Calculated properties

Compound, System, Method, Remark, Energy relative to the polar Pca21 phase [meV per formula unit]
"scandium and tungsten co-doped ZrO₂, monoclinic P21/c polymorph, 12.5% and 6.25% of cation sites respectively", "stress-free, one quasi-random Zr26Sc4W2O64 cell", r²SCAN+rVV10, not checked against measurements, -42.7
tetragonal (P42/nmc) HfO2 with Ca on 3.12% of the cation sites and Ta on 6.25% of the cation sites, "stress-free, one quasi-random Hf29Ta2CaO64 cell", HSE06 on r²SCAN+rVV10 geometries, "the same calculation in r2SCAN+rVV10 missed its lab check; the tetragonal cell is distorted, and is tetragonal only on average", 50.6
"charge-compensated Ca-doped Hf₀.₇₅Zr₀.₂₅O₂, space group Pbcn (No. 60), 3.12% cation-site doping, 1.56% of O sites vacant", "stress-free, one quasi-random Hf23Zr8CaO63 cell", HSE06 on r²SCAN+rVV10 geometries, not checked against measurements, 34.2
"Pbcn-phase HfO₂ with Ga and V substituting 9.38% and 9.38% of the cations, respectively", "stress-free, one quasi-random Hf26Ga3V3O64 cell", r2SCAN, not checked against measurements, -27.0
"Ca-doped monoclinic HfO₂ (P21/c) with 3.12% of cation sites doped, charge-compensating O vacancies on 1.56% of O sites and uncompensated O vacancies on a further 3.12%", "stress-free, one quasi-random Hf31CaO61 cell", r2SCAN, not checked against measurements; a structure wasn't relaxed in its final electronic state; sensitive to the k-mesh or electronic state, -45.1
P42/nmc-phase HfO₂ whose cation sites are 3.12% Sc and whose anion sites are 1.56% H, "stress-free, one quasi-random Hf31ScO63H cell", r²SCAN+rVV10, this method missed its lab check, 77.9
"scandium-doped Hf₀.₂₅Zr₀.₇₅O₂, antipolar orthorhombic phase (Pbca), 6.25% of cation sites doped, 1.56% of oxygen sites vacant as compensation", "stress-free, one quasi-random Zr23Hf7Sc2O63 cell", r²SCAN+rVV10, not checked against measurements, -11.9
"monoclinic P21/c phase of HfO₂ with 3.12% of the O atoms removed for charge compensation and 12.5% of the cations replaced by La, layer by layer, in adjacent cation planes normal to the b axis of the ferroelectric phase", "stress-free, Hf28La4O62 cell", r2SCAN, not checked against measurements, -29.9
monoclinic (P21/c) Hf0.75Zr0.25O2 with Ca on 6.25% of the cation sites and compensating vacancies on 3.12% of the O sites, "stress-free, one quasi-random Hf23Zr7Ca2O62 cell", HSE06 on r²SCAN+rVV10 geometries, not checked against measurements, -55.3
"Pbcn-phase HfO₂ with Si and Sn substituting 3.12% and 3.12% of the cations, respectively", "stress-free, one quasi-random Hf30SiSnO64 cell", PBEsol, not checked against measurements, 32.4
monoclinic (P21/c) ZrO2 with Tb on 12.5% of the cation sites and compensating vacancies on 3.12% of the O sites, "stress-free, one quasi-random Zr28Tb4O62 cell", r2SCAN, not checked against measurements; a more distorted form of the stress-free polar phase is lower, -39.2
non-polar orthorhombic (Pbcn) HfO2 with Al on 12.5% of the cation sites and W on 6.25% of the cation sites, "stress-free, one quasi-random Hf26Al4W2O64 cell", r²SCAN+rVV10, not checked against measurements, -24.7
"Pr-doped m-ZrO₂ (P21/c), 12.5 cat% Pr, with 3.12% compensating O vacancies", "stress-free, one quasi-random Zr28Pr4O62 cell", r2SCAN, not checked against measurements; the polar phase is strongly distorted, -11.0
monoclinic (P21/c) ZrO2 with Zn on 3.12% of the cation sites and W on 3.12% of the cation sites, "stress-free, one quasi-random Zr30ZnWO64 cell", r2SCAN, not checked against measurements, -46.3
tetragonal (P42/nmc) ZrO₂ with Se on 3.12% of the anion sites, "stress-free, Zr32O62Se2 cell", HSE06 on r²SCAN+rVV10 geometries, "the same calculation in r2SCAN+rVV10 missed its lab check; the tetragonal cell is distorted, and is tetragonal only on average", 15.7
"silicon-doped tetragonal-phase Hf₀.₂₅Zr₀.₇₅O₂ (P42/nmc), doping level 6.25% of cation sites", "stress-free, one quasi-random Zr23Hf7Si2O64 cell", LDA, the same calculation in r2SCAN+rVV10 missed its lab check; a more distorted form of the stress-free polar phase is lower, -36.3
"scandium and tungsten co-doped ZrO₂, monoclinic P21/c polymorph, 6.25% and 3.12% of cation sites respectively", "stress-free, one quasi-random Zr29Sc2WO64 cell", PBEsol, not checked against measurements, -51.7
"lanthanum-doped Hf₀.₂₅Zr₀.₇₅O₂, antipolar orthorhombic phase (Pbca), 12.5% of cation sites doped, 3.12% of oxygen sites vacant as compensation", "stress-free, one quasi-random Zr21Hf7La4O62 cell", r²SCAN+rVV10, not checked against measurements; the polar phase is strongly distorted, 0.9
tetragonal (P42/nmc) Hf₀.₅Zr₀.₅O₂ co-doped with 6.25 at.% Al and 3.12 at.% W (cation basis), "stress-free, one quasi-random Zr15Hf14Al2WO64 cell", LDA, "the same calculation in r2SCAN+rVV10 missed its lab check; the tetragonal cell is distorted, and is tetragonal only on average", 6.8
tetragonal (P42/nmc) HfO₂ co-doped with 3.12 at.% Ca and 6.25 at.% Nb (cation basis), "stress-free, one quasi-random Hf29Nb2CaO64 cell", r2SCAN, "the same calculation in r2SCAN+rVV10 missed its lab check; the tetragonal cell is distorted, and is tetragonal only on average", 52.4
tetragonal (P42/nmc) HfO2 with Sc on 6.25% of the cation sites and V on 6.25% of the cation sites, "stress-free, one quasi-random Hf28Sc2V2O64 cell", LDA, "the same calculation in r2SCAN+rVV10 missed its lab check; the tetragonal cell is distorted, and is tetragonal only on average", 9.5
tetragonal (P42/nmc) HfO₂ with S on 1.56% of the anion sites, "stress-free, Hf32O63S cell", HSE06 on r²SCAN+rVV10 geometries, "the same calculation in r2SCAN+rVV10 missed its lab check; the tetragonal cell is distorted, and is tetragonal only on average", 66.1
antipolar orthorhombic (Pbca) ZrO₂ co-doped with 6.25 cat.% Sr and 6.25 cat.% Mo, "stress-free, one quasi-random Zr28Sr2Mo2O64 cell", LDA, not checked against measurements, -10.4
niobium and nitrogen co-doped monoclinic ZrO₂ (P21/c) with cation-site and anion-site dopant fractions of 6.25% and 3.12% respectively, "stress-free, one quasi-random Zr30Nb2O62N2 cell", PBEsol, not checked against measurements, -59.1